Calculated properties

r2SCAN predicts that stannite CdCu2GeTe4 has a G_Hill of 22.58 GPa, a Young's modulus E in the Hill approximation of 59.11 GPa, an elastic stiffness coefficient c11 of 71.26 GPa, an elastic stiffness coefficient c12 of 42.12 GPa and an elastic stiffness coefficient c13 of 42.19 GPa.
PET-OMAD-S (machine-learned potential) predicts that In6PAs4Sb (P3m1, no. 156) has a G_Hill of 18.93 GPa, a Young's modulus E in the Hill approximation of 50.53 GPa, an elastic stiffness coefficient c11 of 81.04 GPa, an elastic stiffness coefficient c12 of 38.33 GPa, an elastic stiffness coefficient c13 of 30.48 GPa and an elastic stiffness coefficient c33 of 97.39 GPa.